{"formula": "Sr2TmNbO6", "sg": "Imm2", "case": "Tm 3d core level, reference: thulium, in space group 194", "xc": "r2SCAN", "chemical shift of the core level [eV]": -1.69, "initial-state shift [eV]": -4.38, "relaxation contribution to the binding energy shift [eV]": 2.70}
{"formula": "BaAu2GeS4", "sg": "I222", "xc": "r2SCAN", "powder SHG coefficient [pm/V]": 11.9, "d_max for E(2ω) ∥ E(ω) [pm/V]": 16.2, "nonlinear optical Miller delta δM [pm/V]": 0.082}